DFT results

Compound & System & Method & Shortest bond length Cu-Cu [Å] & Longest bond length Cu-Cu [Å] & Bond length Cu-Si (to the adsorbate) [Å] \\
\hline
clean Cu(111) & surface Cu atom (bonded to 9 Cu, and to Si of the adsorbate; level with the adsorbate-free surface's top heavy atom) beside intact adsorbed SiF3, surface concentration Γ = 1.14 nm⁻² & r²SCAN+rVV10 & 2.51 & 2.54 & 2.26 \\